Simulation summary

amorphous InGaZnO₄ (a-InGaZnO₄), O atom (bonded to 2 In and 1 Ga; 3.21 Å from the defect) at an O vacancy (charge 0; the missing O was bonded to 1 In, 1 Ga and 1 Zn; nearest metals Zn at 1.7 Å, Ga at 1.7 Å, In at 2.5 Å, Ga at 2.6 Å and In at 2.9 Å) by r²SCAN (remark: such values missed their lab check; a learned potential made the glass; includes a lasting rearrangement of the glass) → C_Q(¹⁷O) 5.58 MHz, asymmetry ηQ of the quadrupole coupling tensor 0.38